{"compound": "monoclinic WZnSr2O6", "system": "(010)-oriented surface, 5.6-Å-thick slab", "method": "DFT-PBEsol", "computed band gap [eV]": 3.10}
{"compound": "ZrMg", "space_group": "R-3m, #166", "method": "DFT (r2SCAN)", "computed band gap [eV]": 0.00}
{"compound": "half-Heusler BiNiY", "system": "(110)-oriented surface, 6.8-Å-thick slab", "method": "DFT (r2SCAN)", "computed band gap [eV]": 0.00}
{"compound": "Al2In3PAs4", "space_group": "Cm, #8", "method": "HSE03", "computed band gap [eV]": 1.08}
{"compound": "IrSbS", "space_group": "Pmn21, #31", "method": "SCAN", "computed band gap [eV]": 0.69}
{"compound": "Al3As2Sb", "space_group": "Imm2, #44", "system": "(100)-oriented surface, 10.3-Å-thick slab", "method": "hybrid DFT (HSE06)", "computed band gap [eV]": 1.27}
{"compound": "PdRuGe2", "space_group": "P21, #4", "method": "DFT-PBEsol", "computed band gap [eV]": 0.00}
{"compound": "V2N", "space_group": "I41/amd, #141", "system": "(110)-oriented surface, 7.0-Å-thick slab", "method": "DFT-PBE", "computed band gap [eV]": 0.00}
{"compound": "Sn4Se5S3", "space_group": "Cm, #8", "method": "HSE06@PBE", "remark": "doubtful: the step to a band edge, which was taken from another method's bands, may not hold here", "computed band gap [eV]": 1.28}
{"compound": "β-TaNO", "space_group": "P21/c, #14", "method": "DFT (r2SCAN)", "computed band gap [eV]": 2.29, "expt.": "band gap = 2.4 eV (powder, metal-loaded photocatalyst)"}
{"compound": "Co2MoTiSi2", "space_group": "Pmn21, #31", "system": "(100)-oriented surface, 5.4-Å-thick slab", "method": "DFT (r2SCAN)", "computed band gap [eV]": 0.00}
{"compound": "NbVTa2O10", "space_group": "Amm2, #38", "method": "hybrid DFT (HSE06)", "computed band gap [eV]": 3.17}
{"compound": "WO2Br2", "space_group": "Pmma, #51", "method": "DFT (LDA)", "computed band gap [eV]": 0.52}
{"compound": "ScInN2", "space_group": "P4/mmm", "system": "(110) surface, 6.8 Å film", "method": "WC", "computed band gap [eV]": 0.00}
{"compound": "GaP", "space_group": "R-3m, #166", "method": "HSE06@PBE", "computed band gap [eV]": 1.43, "expt.": "GaP (zincblende, F-43m): band gap = 2.25 eV (indirect)"}
{"compound": "SiC3", "space_group": "Imm2", "method": "DFT (r2SCAN)", "computed band gap [eV]": 0.88}